Calculated properties

According to DFT (r2SCAN), KYMg4Se6 (P-3m1) has a magnetic moment of 0.0 μB per atom.

According to DFT (r2SCAN), monoclinic NaLi2BaYCd2Sb4 (P21/m, no. 11) has a magnetic moment of 0.0 μB per atom.

At the hybrid DFT (HSE06) level, Rb2Pd3Te4 (Fmmm) shows a magnetic moment of 0.0 μB per atom.

At the DFT (r2SCAN) level, orthorhombic ZnSi2O5 (Pnnm, no. 58) shows a magnetic moment of 0.0 μB per atom.

At the DFT (r2SCAN) level, IrIn2 (Fddd) shows a magnetic moment of 0.0 μB per atom.

At the DFT (r2SCAN) level, rhombohedral Zr7N6H2 (R-3m, no. 166) shows a magnetic moment of 0.0 μB per atom.

At the HSEsol level, monoclinic MgCdSi2P4 (Pc, no. 7) shows a magnetic moment of 0.0 μB per atom.

According to DFT (r2SCAN), tetragonal Pt2AgZn intermetallic (P4/mmm, no. 123) has a magnetic moment of 0.0 μB per atom.

At the DFT (r2SCAN) level, orthorhombic CrFeB8 (chromium iron boride) (P21212, no. 18) shows a magnetic moment of 0.0 μB per atom.

At the DFT (r2SCAN) level, rhombohedral PbSbPS (R3m, no. 160) shows a magnetic moment of 0.0 μB per atom.

At the PBE0 level, orthorhombic AcZrNbO6 (actinium zirconium niobium oxide) (Pna21, no. 33) shows a magnetic moment of 0.0 μB per atom.

At the r²SCAN+rVV10 level, trigonal HgMo3Se6 (mercury molybdenum selenide) (P-3m1, no. 164) shows a magnetic moment of 0.0 μB per atom.